DFT results

We ran r²SCAN+rVV10 with HSE06 band edges on Cu(100) (Fm-3m)/RuAs2(101) (Pnnm) (remark: this method failed a lab check: a barrier's change between two metals on one substrate) and found that its n-type SBH is 0.526 eV and its p-type SBH is 0.472 eV.
When P63/mmc Ti(10-11) on Cm InGa3N4(010) [wurtzite (11-20)] is calculated with r²SCAN+rVV10 with HSE06 band edges (remark: this method failed a lab check: a barrier's change between two metals on one substrate), the n-type SBH is 0.0786 eV and the p-type SBH is 2.11 eV.